* dimerized Si(100)-(2×1) slab bearing one OH per dimer along one side of the row and one H per dimer along the other, HfCl4 adsorbed on a full inhibitor layer of (dimethylamino)trimethylsilane (bound by SiMe3(NMe2) + H* → SiC3H9* + C2H7N; 3.4 per nm²), less one molecule per cell,, A = 1.18 nm², P = 10 Pa: transition-state theory on HSE06-D3(BJ)//r²SCAN+rVV10 (remark: not checked against measurements; with estimated vibrations) log10 θeq of the intact molecule at 250 °C, neglecting reactions -3.2
* bare copper(111), Mo(C6H6)2 adsorbed, A = 0.88 nm², P = 10 Pa: transition-state theory on rev-vdW-DF2//r²SCAN+rVV10 (remark: this method missed its lab check on desorption; a structure isn't fully relaxed) log10 θeq of the intact molecule at 250 °C, neglecting reactions -4.0
* amorphous MoO3 with 4.1 OH per nm² (a model of molybdenum's native oxide), carrying the product of O-H* + MoO2(acac)2 → O-MoO2(acac)* + Hacac, H2 adsorbed, 1.46 nm² cell, gas at 10 Pa: transition-state theory on r²SCAN+rVV10 (remark: not checked against measurements; one patch of a glass that a learned potential made; the precursor's own reaction is doubtful) log10 θeq of the intact molecule at 250 °C, neglecting reactions -7.1
* pristine (100) surface of TiN, diethylzinc adsorbed on a full inhibitor layer of aniline (bound by aniline → C6H6N* + ½ H2; 4.5 per nm²), A = 1.78 nm², P = 10 Pa: transition-state theory on r²SCAN+rVV10 (remark: not checked against measurements; with estimated vibrations) log10 θeq of the intact molecule at 250 °C, neglecting reactions -8.9
* bare W(110), WF6 adsorbed on a full inhibitor layer of acetylacetone (enol) (bound by Hacac → C5H7O2* + ½ H2; 2.7 per nm²), 1.48 nm² cell, gas at 10 Pa: transition-state theory on r²SCAN+rVV10 (remark: not checked against measurements; the adsorbed precursor is ionized, so this holds only at about one per cell; with estimated vibrations) log10 θeq of the intact molecule at 400 °C, neglecting reactions -6.7
* bare molybdenum(110), (tert-butylimido)tris(dimethylamido)tantalum adsorbed on a full inhibitor layer of aniline (bound by aniline → C6H6N* + ½ H2; 2.6 per nm²), less one molecule per cell,, A = 1.54 nm², P = 10 Pa: transition-state theory on rev-vdW-DF2//r²SCAN+rVV10 (remark: not checked against measurements; its electronic state is in doubt; with estimated vibrations) log10 θeq of the intact molecule at 250 °C, neglecting reactions -7.7
* amorphous HfO₂ with 6.7 × 10¹⁴ F atoms/cm², (cyclopentadienyl)tris(dimethylamido)hafnium adsorbed, A = 1.19 nm², P = 10 Pa: transition-state theory on rev-vdW-DF2//r²SCAN+rVV10 (remark: not checked against measurements; one patch of a glass that a learned potential made; the slab has a lower form) log10 θeq of the intact molecule at 250 °C, neglecting reactions -3.9
* a-SiO₂ slab with 4.1 surface OH per nm², bis(ethylcyclopentadienyl)ruthenium adsorbed on a full inhibitor layer of (tert-butyl)(dimethylamino)dimethylsilane (bound by SiMe2(tBu)(NMe2) + H* → SiC6H15* + C2H7N; 2.1 per nm²), A = 1.45 nm², P = 10 Pa: transition-state theory on ωB97M-V//r²SCAN+rVV10 (remark: not checked against measurements; one patch of a glass that a learned potential made; the slab has a lower form; with estimated vibrations) log10 θeq of the intact molecule at 250 °C, neglecting reactions -6.1
* bare platinum(111), HfCl4 adsorbed on a full inhibitor layer of butylphosphonic acid (bound by BuPO3H2 → PC4H10O3* + ½ H2; 4.8 per nm²), less one molecule per cell,, A = 1.67 nm², P = 10 Pa: transition-state theory on rev-vdW-DF2//r²SCAN+rVV10 (remark: not checked against measurements; the reference layer relaxed to a lower form; with estimated vibrations) log10 θeq of the intact molecule at 250 °C, neglecting reactions 0.0
* a-Al₂O₃ slab with 7.2 surface OH per nm², trimethylindium adsorbed on a full inhibitor layer of aniline (bound by aniline + OH* → C6H6N* + H2O; 4.5 per nm²), less one molecule per cell,, A = 1.11 nm², P = 10 Pa: transition-state theory on HSE06-D3(BJ)//r²SCAN+rVV10 (remark: not checked against measurements; one patch of a glass that a learned potential made; the slab has a lower form; with estimated vibrations) log10 θeq of the intact molecule at 250 °C, neglecting reactions -5.6
* clean CoSi₂(111) whose top three atomic planes are Si, Co and Si, in that order, tetrakis(dimethylamido)hafnium adsorbed on a full inhibitor layer of butanethiol (bound by BuSH → C4H9S* + H*; 3.6 per nm²), less one molecule per cell,, A = 1.10 nm², P = 10 Pa: transition-state theory on rev-vdW-DF2//r²SCAN+rVV10 (remark: not checked against measurements; with estimated vibrations) log10 θeq of the intact molecule at 250 °C, neglecting reactions -6.5
* Ru(0001), with a quarter layer of O in hcp hollows (2×2), MoO2Cl2 adsorbed on a full inhibitor layer of butanethiol (bound by BuSH → C4H9S* + ½ H2; 5.7 per nm²), less one molecule per cell,, 1.76 nm² cell, gas at 10 Pa: transition-state theory on r²SCAN+rVV10 (remark: not checked against measurements; it binds more strongly between the inhibitors; rates may be too high at low temperature; the reference layer relaxed to a lower form; with estimated vibrations) log10 θeq of the intact molecule at 400 °C, neglecting reactions -8.5
* β-Si₃N₄(0001) with a mixed termination of Si-H at 6.0 nm⁻² and NH at 6.0 nm⁻², bis(ethylcyclopentadienyl)ruthenium adsorbed, A = 1.50 nm², P = 10 Pa: transition-state theory on rev-vdW-DF2//r²SCAN+rVV10 (remark: not checked against measurements) log10 θeq of the intact molecule at 250 °C, neglecting reactions -7.7
* amorphous RuO₂ film on Ru(0001) bearing 3.8 OH/nm² (model of the native oxide on Ru), tris(acetylacetonato)ruthenium adsorbed, A = 1.57 nm², P = 10 Pa: transition-state theory on optB88-vdW//r²SCAN+rVV10 (remark: not checked against measurements; its electronic state is in doubt; one patch of a glass that a learned potential made) log10 θeq of the intact molecule at 250 °C, neglecting reactions -1.0
* bare cobalt(0001), bis(cyclopentadienyl)dimethylhafnium adsorbed, A = 0.84 nm², P = 10 Pa: transition-state theory on optB88-vdW//r²SCAN+rVV10 (remark: not checked against measurements) log10 θeq of the intact molecule at 250 °C, neglecting reactions -4.7
* OH-passivated 4H-SiC(0001) (one Si–OH bond per topmost Si), (cyclopentadienyl)tris(dimethylamido)hafnium adsorbed, A = 0.98 nm², P = 10 Pa: transition-state theory on optB88-vdW//r²SCAN+rVV10 (remark: not checked against measurements; on the hexagonally stacked one of this polytype's two terraces) log10 θeq of the intact molecule at 250 °C, neglecting reactions -6.7
* bare rhodium(111), MoCl5 adsorbed on a full inhibitor layer of aniline (bound by aniline → C6H6N* + ½ H2; 3.0 per nm²), less one molecule per cell,, A = 0.99 nm², P = 10 Pa: transition-state theory on rev-vdW-DF2//r²SCAN+rVV10 (remark: not checked against measurements; its electronic state is in doubt; r2SCAN+rVV10's magnetism here may be an artefact; with estimated vibrations) log10 θeq of the intact molecule at 400 °C, neglecting reactions 0.0
* a-InGaZnO₄ slab with 6.9 surface OH per nm², RuO4 adsorbed, A = 1.16 nm², P = 10 Pa: transition-state theory on rev-vdW-DF2//r²SCAN+rVV10 (remark: not checked against measurements; one patch of a glass that a learned potential made; the slab has a lower form) log10 θeq of the intact molecule at 250 °C, neglecting reactions -7.5
* wurtzite CoO(0001) with 5.7 bridging OH per nm² (a model of cobalt's native oxide), HfCl4 adsorbed on a full inhibitor layer of (dimethylamino)trimethylsilane (bound by SiMe3(NMe2) + H* → SiC3H9* + C2H7N; 2.8 per nm²), 1.40 nm² cell, gas at 10 Pa: transition-state theory on r²SCAN+rVV10 (remark: not checked against measurements; with estimated vibrations) log10 θeq of the intact molecule at 250 °C, neglecting reactions -10.2
* hydroxylated m-ZrO₂(1̄11) with 4.5 × 10¹⁴ bridging OH/cm², tricarbonyl(cycloheptatriene)molybdenum adsorbed, A = 1.33 nm², P = 10 Pa: transition-state theory on optB88-vdW//r²SCAN+rVV10 (remark: not checked against measurements; a lower, reacted state exists; includes a rearrangement of the surface) log10 θeq of the intact molecule at 250 °C, neglecting reactions -4.9